{"compound": "AlGa₂B₃N₃As₃", "space_group": "P6̄2m, hexagonal", "method": "HSE06@PBE", "calculated E_gap [eV]": 0.98}
{"compound": "SnPt₂S₂Se₄", "system": "2D sheet", "method": "HSE", "calculated E_gap [eV]": 2.45}